| Formula | Space group | System | Method | Surface energy [J/m²] |
|---|---|---|---|---|
| Pb<sub>4</sub>SnS<sub>5</sub> | Immm | (0 1 0) slab, 5.8 Å thin film | MACE-MPA-0 (machine-learned potential) | 0.08 |